[GGA-PBE] BaRhPb (space group Pnma), (101) surface: surface energy σ = 0.42 J/m^2
[r2SCAN+rVV10] CaAgSb (space group P4/nmm), (001) surface: surface energy σ = 0.56 J/m^2
[r²SCAN] antifluorite Mg2Sn (211) surface: surface energy σ = 0.78 J/m^2
[r2SCAN+rVV10] MgICl (space group P-3m1), (10-10) surface: surface energy σ = 0.20 J/m^2
[GGA-PBE] SrPd2P2 (103) surface (space group I4/mmm): surface energy σ = 0.64 J/m^2
[r²SCAN] Rh3In3Sn4 (space group Im-3m), (110) surface: surface energy σ = 1.03 J/m^2
[r2SCAN+rVV10] Cu2Sn (0001) surface (space group P63/mmc): surface energy σ = 0.21 J/m^2
[GGA-PBE] LaRu4B4 (110) surface (space group P42/n), alt. termination: surface energy σ = 2.11 J/m^2
[r²SCAN] tetra-auricupride (CuAu), (102) face: surface energy σ = 1.33 J/m^2
[GGA-PBE] TlSe (111) surface (space group Fm-3m): surface energy σ = 0.18 J/m^2
[GGA-PBE] BaCuP (space group P63/mmc), (11-20) surface: surface energy σ = 0.66 J/m^2
[r2SCAN+rVV10] BaPt (space group Pm-3m), (110) surface: surface energy σ = 0.74 J/m^2